Simulation summary

Compound & Space group & Method & Result \\
\hline
Sn$_3$Te$_2$S$_2$ & C2/m, no. 12 & r2SCAN+rVV10 & C$_{44}$ 9.3 GPa; C$_{55}$ 17.2 GPa; C$_{66}$ 21.7 GPa; C$_{15}$ 4.7 GPa; C$_{25}$ 0.3 GPa; C$_{35}$ 17.4 GPa \\
Yb3Re2O10 & C2/m & r2SCAN meta-GGA & O 2p PDOS per atom integrated over occupied states 4.8; E$_F$-referenced center of mass of the occupied O 2p partial DOS -4.50 eV \\
Hf$_2$Pt$_9$Al & P4/mmm, no. 123 & r2SCAN meta-GGA & Hf 5d PDOS per atom integrated over occupied states 2.9; E$_F$-referenced center of mass of the occupied Hf 5d partial DOS -3.99 eV; Pt 5d PDOS per atom integrated over occupied states 9.0; E$_F$-referenced center of mass of the occupied Pt 5d partial DOS -3.71 eV; Al 3p PDOS per atom integrated over occupied states 2.1; E$_F$-referenced center of mass of the occupied Al 3p partial DOS -5.05 eV \\
CsRbFeF6 & I-4m2 & r2SCAN+U & conduction-band effective mass 4.70 m_e \\
Ca2Mo2Si2C & C2/m & r2SCAN meta-GGA & interband ε$_2$ at 0.5 eV 42; interband ε$_2$ at 0.75 eV 26; interband ε$_2$ at 1 eV 17; interband ε$_2$ at 1.25 eV 17; interband ε$_2$ at 1.5 eV 16; interband ε$_2$ at 2 eV 16 \\
LaPmO$_2$Br$_2$ & P4mm, no. 99 & r2SCAN+rVV10 shifted to the HSE06 gap & zero-frequency electronic refractive index 2.05; high-frequency dielectric constant 4.21; real refractive index (589 nm) 2.09; optical anisotropy Δn in the long-wavelength limit 0.048; 589 nm birefringence 0.049; Abbe number V$_d$ 37 \\
ScH$_2$Br$_3$ & P6$_3$/mmc, no. 194 & r2SCAN+rVV10 & ab-plane hole mass 1.5 m_e; c-axis hole effective mass 2.4 m_e \\
NpNi$_4$Hg & F-43m, no. 216 & r2SCAN meta-GGA & Hg 5d PDOS per atom integrated over occupied states 9.8; E$_F$-referenced center of mass of the occupied Hg 5d partial DOS -8.16 eV \\
RuOsSb$_4$ & P2/m, no. 10 & r2SCAN shifted to the HSE06 gap & refractive index n$_b$ at 589 nm 4.20; refractive index n$_c$ at 589 nm 4.59; refractive index at 589 nm for light polarized along a 5.05 \\
Li$_2$CaNbF$_8$ & I-4, no. 82 & HSE06 hybrid DFT & theoretical E$_g$ (direct) 3.24 eV \\
Zr$_3$Rh$_2$AuAl$_3$ & P-62m, no. 189 & r2SCAN meta-GGA & Zr 4d PDOS per atom integrated over occupied states 3.0; E$_F$-referenced center of mass of the occupied Zr 4d partial DOS -2.51 eV; Rh 4d PDOS per atom integrated over occupied states 8.3; E$_F$-referenced center of mass of the occupied Rh 4d partial DOS -3.04 eV; Au 5d PDOS per atom integrated over occupied states 9.5; E$_F$-referenced center of mass of the occupied Au 5d partial DOS -6.29 eV \\
LaAgHg & P-6m2 & r2SCAN meta-GGA & Bader partial charge averaged over La sites 1.45 e; Bader partial charge averaged over Ag sites -0.60 e; Bader partial charge averaged over Hg sites -0.86 e \\
MgTi3V5O16 & P1 & r2SCAN+U & E$_{hull}$ 95 meV atom⁻¹; ρ 4.12 g cm⁻³ \\
Fr2MoI6 & Fm-3m & HSE06 hybrid DFT & theoretical E$_g$ (direct) 0.52 eV \\
SrSnS2 & Pmn21 & r2SCAN+rVV10 & E$_{hull}$ 65 meV atom⁻¹; energy of cohesion 4.34 eV per atom; ρ 4.29 g cm⁻³; energy of formation including the spin-orbit interaction -1.441 eV per atom \\
CsDyVBr$_6$ & P312, no. 149 & r2SCAN+U+rVV10 shifted to the HSE06 gap & zero-frequency electronic refractive index 1.73; high-frequency dielectric constant 3.01; real refractive index (589 nm) 1.77; optical anisotropy Δn in the long-wavelength limit 0.013; 589 nm birefringence 0.016; Abbe number V$_d$ 32 \\
YPd$_7$As$_2$ & I4/mmm, no. 139 & r2SCAN meta-GGA & yttrium electric field gradient (V$_{zz}$) -0.45 ×10²¹ V/m²; yttrium electric field gradient (EFG) asymmetry parameter 0.00; arsenic electric field gradient (V$_{zz}$) 2.52 ×10²¹ V/m²; arsenic electric field gradient (EFG) asymmetry parameter 0.00; unsigned quadrupole coupling constant (QCC) of As 18.9 MHz; highest As NQR frequency 9.46 MHz \\
stibivanite-2O (VSb$_2$O$_5$) & - & HSE06 hybrid DFT & maximum magnitude of the atomic-sphere moment μ(V) 0.69 Bohr magnetons; maximum magnitude of the atomic-sphere moment μ(O) 0.10 Bohr magnetons \\
barium cobalt orthosilicate (BaCoSiO$_4$) & P6$_3$, no. 173 & r2SCAN+U & conduction-band effective mass 0.67 m_e \\
Rh$_5$CuZn$_2$B$_2$ & P4/mbm, no. 127 & r2SCAN meta-GGA & CIE 1976 lightness 77; a* 1; CIELAB yellow-blue coordinate b* 3; chroma C* 3 \\
Sr$_2$Pd$_2$Zn & C2/c, no. 15 & r2SCAN meta-GGA & C$_{46}$ 4.8 GPa \\
TiTaO$_4$ & I4$_1$md, no. 109 & HSE06 hybrid DFT & theoretical VBM–CBM gap 2.08 eV \\
AgTa$_2$S$_4$ & P-3m1, no. 164 & r2SCAN+rVV10 & abs. cross section per particle volume (small sphere in water, 400–700 nm) 6.0 μm²/μm³; abs. cross section per particle volume (small sphere in water, 700–1350 nm) 3.3 μm²/μm³ \\
Ca$_2$(O$_2$)Br$_3$ & C2/m, no. 12 & r2SCAN+rVV10 & E$_{hull}$ 53 meV atom⁻¹; energy of cohesion 4.00 eV per atom; ρ 3.57 g cm⁻³ \\